Calculated properties

r²SCAN+rVV10 shifted to the HSE06 gap predicts that orthorhombic ordered RbTe0.5S0.5 (Pnma, orthorhombic) has a n(0) of 2.16, an ε∞ of 4.67, a n(589 nm) of 2.34, a birefringence in the long-wavelength limit of 0.493, a birefringence at 589 nm of 0.704 and a direct-transition absorption onset at α = 1 × 10⁴ cm⁻¹ of 2.99 eV.

r²SCAN shifted to the HSE06 gap predicts that monoclinic GeS2O6 (P21/c, monoclinic) has a n(0) of 1.75, an ε∞ of 3.06, a n(589 nm) of 1.77, a birefringence in the long-wavelength limit of 0.076, a birefringence at 589 nm of 0.081 and an Abbe value of 48.

r²SCAN shifted to the HSE06 gap gives Cs2Mg(SO4)2·6H2O (P21/c) a n(0) of 1.51, an ε∞ of 2.27, a n(589 nm) of 1.52, a birefringence in the long-wavelength limit of 0.010, a birefringence at 589 nm of 0.010 and an Abbe value of 82. When Cs2Mg(SO4)2·6H2O (P21/c) is measured, the refractive index is 1.4858 (at 589 nm, middle principal value, 298 K).

r²SCAN+rVV10 shifted to the HSE06 gap gives tetragonal Li2RbTeI (I4mm, tetragonal) a n(0) of 1.98, an ε∞ of 3.94, a n(589 nm) of 2.07, a birefringence in the long-wavelength limit of 0.015, a birefringence at 589 nm of 0.023 and an Abbe value of 16.

r²SCAN+rVV10 shifted to the HSE06 gap predicts that trigonal SnDyCsBr6 (P312, trigonal) has a n(0) of 1.87, an ε∞ of 3.50, a n(589 nm) of 1.94, a birefringence in the long-wavelength limit of 0.048, a birefringence at 589 nm of 0.064 and an Abbe value of 17.

r²SCAN+rVV10 shifted to the HSE06 gap predicts that monoclinic C12H8O2N4 (C2/m, monoclinic) has a n(0) of 2.03, an ε∞ of 4.10, a n(589 nm) of 2.28, a birefringence in the long-wavelength limit of 0.901, a birefringence at 589 nm of 1.333 and a direct-transition absorption onset at α = 1 × 10⁴ cm⁻¹ of 2.37 eV.

r²SCAN shifted to the HSE06 gap gives K2La4Cu4S9 (C2/m) a n(0) of 2.44, an ε∞ of 5.96, a n(589 nm) of 2.66, a birefringence in the long-wavelength limit of 0.064, a birefringence at 589 nm of 0.096 and a direct-transition absorption onset at α = 1 × 10⁴ cm⁻¹ of 2.59 eV.

r²SCAN shifted to the HSE06 gap gives NaGaOSe (Pmc21) a n(0) of 1.99, an ε∞ of 3.96, a n(589 nm) of 2.07, a birefringence in the long-wavelength limit of 0.260, a birefringence at 589 nm of 0.319 and an Abbe value of 17.

r²SCAN shifted to the HSE06 gap gives cubic Nb2F5 (Im-3m, cubic) a n(0) of 2.47, an ε∞ of 6.08, a n(589 nm) of 1.64, a direct-transition absorption onset at α = 1 × 10⁴ cm⁻¹ of 1.84 eV, a calculated onset–gap separation (E_onset − E_gap) of 0.92 eV and a direct-transition absorption onset at α = 10 × 10⁴ cm⁻¹ of 1.84 eV.

r²SCAN+rVV10 shifted to the HSE06 gap gives Sr2ScBi2 (Ibam) a n(0) of 3.23, an ε∞ of 10.4, a n(589 nm) of 3.33, a birefringence in the long-wavelength limit of 0.275, a birefringence at 589 nm of 0.155 and a direct-transition absorption onset at α = 1 × 10⁴ cm⁻¹ of 0.84 eV.

r²SCAN shifted to the HSE06 gap gives monoclinic CrNdO4Cl (C2/m, monoclinic) a n(0) of 2.04, an ε∞ of 4.17, a n(589 nm) of 2.14, a birefringence in the long-wavelength limit of 0.167, a birefringence at 589 nm of 0.193 and an Abbe value of 14.

r²SCAN shifted to the HSE06 gap gives trigonal Mg2SrN2 (P-3m1, trigonal) a n(0) of 2.24, an ε∞ of 5.02, a n(589 nm) of 2.37, a birefringence in the long-wavelength limit of 0.075, a birefringence at 589 nm of 0.089 and an Abbe value of 11.

r²SCAN+U shifted to the HSE06 gap predicts that monoclinic Ga4MnO8 (C2/m, monoclinic) has a n(0) of 2.00, an ε∞ of 4.01, a n(589 nm) of 2.06, a birefringence in the long-wavelength limit of 0.111, a birefringence at 589 nm of 0.131 and an Abbe value of 21.

r²SCAN+rVV10 shifted to the HSE06 gap gives SrGa2Br6 (R3) a n(0) of 1.88, an ε∞ of 3.52, a n(589 nm) of 1.93, a birefringence in the long-wavelength limit of 0.022, a birefringence at 589 nm of 0.010 and an Abbe value of 23.

r²SCAN shifted to the HSE06 gap predicts that monoclinic BaBiO4B (C2/m, monoclinic) has a n(0) of 1.96, an ε∞ of 3.84, a n(589 nm) of 2.01, a birefringence in the long-wavelength limit of 0.096, a birefringence at 589 nm of 0.108 and an Abbe value of 28.

r²SCAN shifted to the HSE06 gap predicts that monoclinic PmCsSiO4 (P21/m, monoclinic) has a n(0) of 1.71, an ε∞ of 2.92, a n(589 nm) of 1.73, a birefringence in the long-wavelength limit of 0.035, a birefringence at 589 nm of 0.036 and an Abbe value of 54.

r²SCAN shifted to the HSE06 gap predicts that trigonal Zn3P2S8 (P-3m1, trigonal) has a n(0) of 2.31, an ε∞ of 5.32, a n(589 nm) of 2.41, a birefringence in the long-wavelength limit of 0.188, a birefringence at 589 nm of 0.227 and an Abbe value of 18.

r²SCAN+U shifted to the HSE06 gap predicts that NiV5(PO4)6 (P1) has a n(0) of 2.20, an ε∞ of 4.85, a n(589 nm) of 1.96, a birefringence in the long-wavelength limit of 0.632, a birefringence at 589 nm of 0.392 and a direct-transition absorption onset at α = 1 × 10⁴ cm⁻¹ of 0.68 eV.

r²SCAN shifted to the HSE06 gap gives rhombohedral LuInB2O6 (R-3, rhombohedral) a n(0) of 1.79, an ε∞ of 3.19, a n(589 nm) of 1.80, a birefringence in the long-wavelength limit of 0.065, a birefringence at 589 nm of 0.068 and an Abbe value of 61.

r²SCAN+rVV10 shifted to the HSE06 gap predicts that monoclinic GaCsSb2 (C2/c, monoclinic) has a n(0) of 3.31, an ε∞ of 10.9, a n(589 nm) of 3.63, a birefringence in the long-wavelength limit of 0.462, a birefringence at 589 nm of 1.164 and a direct-transition absorption onset at α = 1 × 10⁴ cm⁻¹ of 0.97 eV.

r²SCAN shifted to the HSE06 gap predicts that monoclinic ZnPb2TeO6 (C2/m, monoclinic) has a n(0) of 2.25, an ε∞ of 5.07, a n(589 nm) of 2.32, a birefringence in the long-wavelength limit of 0.013, a birefringence at 589 nm of 0.016 and an Abbe value of 26.

r²SCAN shifted to the HSE06 gap gives trigonal NpCuBiO6 (P-31c, trigonal) a n(0) of 2.79, an ε∞ of 7.76, a n(589 nm) of 3.64, a birefringence in the long-wavelength limit of 0.018, a birefringence at 589 nm of 1.259 and a direct-transition absorption onset at α = 1 × 10⁴ cm⁻¹ of 1.58 eV.

r²SCAN+rVV10 shifted to the HSE06 gap predicts that monoclinic NpCaNa2Br8 (P2/m, monoclinic) has a n(0) of 1.83, an ε∞ of 3.36, a n(589 nm) of 1.92, a birefringence in the long-wavelength limit of 0.039, a birefringence at 589 nm of 0.027 and a direct-transition absorption onset at α = 1 × 10⁴ cm⁻¹ of 2.39 eV.

r²SCAN+rVV10 shifted to the HSE06 gap gives monoclinic Bi2Ba2O2Se3 (C2/m, monoclinic) a n(0) of 2.91, an ε∞ of 8.44, a n(589 nm) of 3.48, a birefringence in the long-wavelength limit of 0.864, a birefringence at 589 nm of 1.492 and a direct-transition absorption onset at α = 1 × 10⁴ cm⁻¹ of 2.00 eV.

r²SCAN shifted to the HSE06 gap predicts that PdB2O4 (I-42d) has a n(0) of 1.94, an ε∞ of 3.74, a n(589 nm) of 1.98, a birefringence in the long-wavelength limit of 0.051, a birefringence at 589 nm of 0.063 and an Abbe value of 24.

r²SCAN+rVV10 shifted to the HSE06 gap gives monoclinic NH4HCO2 (Pc, monoclinic) a n(0) of 1.51, an ε∞ of 2.29, a n(589 nm) of 1.53, a birefringence in the long-wavelength limit of 0.163, a birefringence at 589 nm of 0.172 and an Abbe value of 63.

r²SCAN+U+rVV10 shifted to the HSE06 gap predicts that triclinic VO(SeO3)·H2O (P-1, triclinic) has a n(0) of 1.90, an ε∞ of 3.61, a n(589 nm) of 1.94, a birefringence in the long-wavelength limit of 0.198, a birefringence at 589 nm of 0.210 and an Abbe value of 33.

r²SCAN shifted to the HSE06 gap + SOC predicts that monoclinic BePbGeO4 (Cm, monoclinic) has a n(0) of 1.94, an ε∞ of 3.76, a n(589 nm) of 1.99, a birefringence in the long-wavelength limit of 0.035, a birefringence at 589 nm of 0.045 and an Abbe value of 27.

r²SCAN+rVV10 shifted to the HSE06 gap gives monoclinic AcLa2K3Te6 (C2/m, monoclinic) a n(0) of 2.41, an ε∞ of 5.80, a n(589 nm) of 2.67, a birefringence in the long-wavelength limit of 0.143, a birefringence at 589 nm of 0.231 and a direct-transition absorption onset at α = 1 × 10⁴ cm⁻¹ of 2.81 eV.

r²SCAN+U+rVV10 shifted to the HSE06 gap gives NiSO3·6H2O (R3) a n(0) of 1.54, an ε∞ of 2.39, a n(589 nm) of 1.56, a birefringence in the long-wavelength limit of 0.041, a birefringence at 589 nm of 0.043 and an Abbe value of 63. Experiment gives it a refractive index of 1.552 (single crystal, at 589 nm, in the basal plane).

r²SCAN+U shifted to the HSE06 gap predicts that Rb3Co2F9 (C2) has a n(0) of 1.54, an ε∞ of 2.38, a n(589 nm) of 1.57, a birefringence in the long-wavelength limit of 0.010, a birefringence at 589 nm of 0.011 and an Abbe value of 32.

r²SCAN shifted to the HSE06 gap predicts that Cu6ZrWS8 (F-43m) has a n(0) of 2.57, an ε∞ of 6.59, a n(589 nm) of 2.84, a direct-transition absorption onset at α = 1 × 10⁴ cm⁻¹ of 2.51 eV, a calculated onset–gap separation (E_onset − E_gap) of 0.33 eV and a direct-transition absorption onset at α = 10 × 10⁴ cm⁻¹ of 2.74 eV.